HSE06 hybrid DFT predicts that nitrogen replacing oxygen (N_O) in B4 ZnO (remark: not checked against measurements) has an E_ZPL (hole capture, initial charge -1) of 1.37 eV, a lattice reorganization energy λ (h⁺ capture, initial q = -1) of 0.63 eV, an average phonon energy for hole capture in charge state -1 of 53 meV, a lower bound on the Huang–Rhys factor S for hole capture in charge state -1 of 11.9, a classical barrier ΔE_b for non-radiative hole capture in the -1 charge state of 0.22 eV and an emission peak energy for radiative hole capture in charge state -1 of 0.74 eV.
scalar-relativistic CCSD(T) gives a pair of neutral Y and Nb atoms in vacuum (lowest electronic state found, relative to the separated-atom limit) (remark: not checked against measurements; less sure, as one determinant describes the pair poorly) an interatomic potential energy U(r) at r = 1.8 Å of 2.099 eV and an interatomic potential energy U(r) at r = 2.2 Å of -1.812 eV.
r2SCAN meta-GGA predicts that the hydrogen interstitial (Hᵢ) in o-HfO₂ (Pca2₁) (spin-polarized, total moment 1 μB at charge state 0 and 0 μB at charge state -1, not the lowest-energy structure but a metastable one at charge state 0) (remark: one charge is never the lowest (negative U); such values missed their lab check) has a PL FWHM (0 K, electron capture, initial charge 0) of 0.64 eV.
HSE06 hybrid DFT gives O vacancy decorated with 2 Cl atoms near the amorphous SiO₂/amorphous InGaZnO₄ interface (a-InGaZnO₄ side of interface 1, d = 0.8 Å) (remark: one site in one model; this method missed its lab check) an isotropic part of the 35Cl hyperfine tensor at the atom with the largest spin, charge state +1 of 13.0 MHz.
r²SCAN + Boltzmann transport with a constant mean free path gives cubic Laves phase Be₂Nb (geometry optimized at the r²SCAN level) (remark: this method missed its lab check; the bands' parts of the mean Hall coefficient nearly cancel, so unequal scattering could change even its sign) a single-band carrier concentration at 295 K from the absolute value of the mean R_H of 1.80 ×10²² cm⁻³ and a μ_H(295 K) per nm of mean free path of 1.82 cm²/(V s).
rev-vdW-DF2//r²SCAN+rVV10 predicts that the reaction PH3(g) → PH2* + H* (dissociative adsorption) at the two atoms of one dimer (bare Si and bare Si) on clean 2×1-reconstructed Si(001) surface with one C atom at the nearest like surface site to which the reaction site is not bonded (surface cell area 2.36 nm²) (remark: r2SCAN+rVV10 missed its lab check on barriers) has an E_a (relative to the adsorbed state) of 0.66 eV, a relative energy of the transition state (zero = separated reactants) of -0.44 eV and a backward reaction barrier of 1.72 eV.
r²SCAN on HSE06 geometries gives B on Si's site next to S on Si's site in diamond cubic Si (Fd-3m) (charge 0, spin 1/2, about C3v symmetry, nucleus: Si with 4 Si at 2.35 to 2.36 Å, 5.58 Å from the atom with the most spin, mean of 3 alike) (remark: probably depends on the cell's size) a spin density integrated over the atom's Voronoi cell of 0.013 electrons.
ωB97X-D3(BJ) gives gaseous Fe(CO)4(CNMe) (name: tetracarbonyl(methyl isocyanide)iron) a shortest centre–ligand Fe–C bond distance of 1.800 Å, a longest center-to-ligand Fe–C distance of 1.873 Å, a minimum bond angle θ(C–Fe–C) of 89 degrees and a widest angle at iron between two Fe–C bonds of 180 degrees.
r²SCAN+rVV10 with PBEsol's Born charges and ε∞ predicts that anatase TiO2 with 2 La for Ti and 1 O vacancy in 12 formula units (lowest arrangement found, stress-free, space group P1, the ideal anatase cell's axes a ≤ b, single domain at 0 K and fixed strain) (remark: this method missed its lab check; the anatase cell is partly reconstructed) has a smallest principal value of the zero-frequency dielectric tensor of 21.5, a middle principal value of the diagonalised static permittivity tensor of 27.5 and a static relative permittivity ε_r (maximum principal value) of 31.1.
binary-encounter-Bethe (BEB) theory on Hartree-Fock orbitals with an ωB97M-V threshold gives gaseous RuCl2(CO) (name: carbonyldichlororuthenium) (remark: not checked against measurements; Hartree-Fock's electronic state may differ from DFT's) a Maxwellian electron-impact ionization rate coefficient at T_e = 2 eV of 2.2e-16 m³/s, a Maxwellian electron-impact ionization rate coefficient at T_e = 3 eV of 2.1e-15 m³/s, a Maxwellian electron-impact ionization rate coefficient at T_e = 5 eV of 1.5e-14 m³/s and a Maxwellian electron-impact ionization rate coefficient at T_e = 10 eV of 8.4e-14 m³/s.
r²SCAN+rVV10//rev-vdW-DF2 gives the dissociation of adsorbed CH₃O into adsorbed HCHO and H on Rh(111) (remark: the same calculation in rev-vdW-DF2 missed its lab check; the slab's lower magnetic state isn't used) an activation barrier relative to the adsorbed reactant of 0.55 eV.
r²SCAN molecular dynamics gives one impact of a neutral 5 eV H atom on a-SiO₂ with 1.4 free OH/nm² (incident along the normal, on a line that passes 0.34 Å from O 0.6 Å below the top and 1.46 Å from Si 1.2 Å below the top, slab at 0 K) (remark: one trajectory, not a mean; a learned potential made the glass) a kinetic energy of the atoms remaining in or on the target in the last MD frame (80 fs) of 0.50 eV, an end-of-run PE gain (after 80 fs) of 0.48 eV and a time-integrated power lost through damping to the surrounding solid at the end of the 80 fs trajectory of 0.02 eV.
r2SCAN meta-GGA gives a defect pair of hafnium replacing indium and hafnium replacing indium (Hf_In–Hf_In) in ZnGaInO₄ (P2/m) (Ga and Zn ordered in rows, charge +2, on the In site with 6 O at 2.17 to 2.23 Å, atom: Hf with 7 O at 2.08 to 2.30 Å, part of the defect) a net Bader charge on Hf in the ground state of 2.66 e.
ωB97M-V//ωB97X-D3(BJ) gives gaseous CF3CH (remark: not checked against measurements) an adiabatic ionization potential with rearrangement of the cation of 7.50 eV.
transition-state theory on ωB97M-V//r²SCAN+rVV10 predicts that the reaction O-[C3H7Cl2Si]* + MoO2Cl2 → O-MoOCl2(O[C3H7Cl2Si])* at a full inhibitor layer of trichloro(propyl)silane (bound by Si(nPr)Cl3 + H* → SiC3H7Cl2* + HCl; 2.7 per nm²) on amorphous Al₂O₃ with 7.2 OH per 100 Å² of surface (1.11 nm² periodic slab, gas held at 10 Pa) (remark: not checked against measurements; an unconfirmed saddle; one patch of a glass that a learned potential made; the product can fall back, so it assumes a further step that takes 1 s; the slab has a lower form; with estimated vibrations) has a log10(r_net / s⁻¹) per site at 250 °C, competing reactions neglected of -5.9, a log10(r_net / s⁻¹) per site at 400 °C, competing reactions neglected of -7.2 and a log10(r_net / s⁻¹) per site at 550 °C, competing reactions neglected of -8.5.
r²SCAN-D4//ωB97X-D3(BJ) gives gaseous RuEt(CO) (name: carbonyl(ethyl)ruthenium) (remark: not checked against measurements; a ground state's spin is unsure) an adiabatic ionization potential with rearrangement of the cation of 6.94 eV, an EA_ad of 0.94 eV and a negative-ion vertical detachment energy of 0.93 eV.